Computed values

intermediate 2 of Sc-O bond cleavage of Sc(OH)F(H2O)-OSc(OH)2(H2O), a cluster model of Sc2O3, by H2O2 in water with the O-O bond of H2O2 kept intact, 3 further explicit waters, etchant at 1 mol/L, a path on which the metal first binds the new group; at this point: with the bond whole and a new group other than water on the metal
functional: B3LYP-D4/C-PCM
Sc–O_LG distance (LG: leaving group): 2.097 angstrom

TS3 for Sc–O cleavage by H3PO4 in the Sc2O3 cluster model Sc(OH)F(H2O)-OSc(OH)2(H2O) in aqueous solution, 3 further explicit waters, etchant at 1 mol/L, a path on which the metal first binds the new group; at this point: Sc-O breaks
functional: B3LYP-D4/C-PCM
Sc–O_LG distance (LG: leaving group): 2.782 angstrom